Computed values

| Formula | Space group | Case | Method | Remark | M_tot per cell [μB] | Maximum site-projected spin moment [μB] |
|---|---|---|---|---|---|---|
| In3Ga3AlSb7 | Cm, no. 8 | neutral H interstitial, 42-atom simulation cell | DFT-PBEsol | doubtful | 0.375 | 0.018 |